At the r2SCAN-L level, Ag3AlF8 in C222, No. 21 (uniaxial [100] strain of -2%) shows a DOS near EF (about ±0.4 eV) of 0.522 states/eV per atom.

According to DFT (r2SCAN), CdPd5AlGa in I4mm, No. 107 has a volume of 15 Å³/atom.

At the DFT (r2SCAN) level, Fe3TlCd2 in P4/mmm shows a volume of 17 Å³/atom.

At the DFT (LDA) level, Pb5SnSe6 in C2/m, No. 12 shows a theoretical energy gap of 0.0 eV.

According to r2SCAN+rVV10, MgY3Sn2 in P4/mmm (remark: doubtful: it includes the strain energy of another functional's geometry) has a heat of formation of -0.6 eV atom⁻¹.

At the DFT-PBEsol level, ZrRuFeSn in F-43m, No. 216 shows a heat of formation of -0.4 eV atom⁻¹.

According to MACE-MPA-0 (machine-learned potential), ordered Ba0.5Sr0.5Al2Te2Se2 in C222, No. 21 has a lowest zone-center optical phonon frequency (negative if imaginary) of 14.65 1/cm.

At the LAK level, Ba2RuCdO6 in Fm-3m, No. 225 (lattice parameters set to Ba2RuZnO6 values) shows a theoretical energy gap of 0.0 eV.

At the DFT (r2SCAN) level, In7N3P3As in Imm2 shows a volume of 21 Å³/atom.

At the TASK level, K2NiF4-type barium orthostannate ([110]–[001] shear strain: +4.5%) shows a theoretical minimum vertical band gap of 4.661 eV.

At the PET-MAD-S 1.6+D3(BJ) (machine-learned potential) level, C6H5ClN2 in P-1, No. 2 shows a heat of formation of -0.1 eV atom⁻¹.

According to DFT-PBEsol, Ca2ScO3F in P4/nmm, No. 129 has a volume of 14 Å³/atom.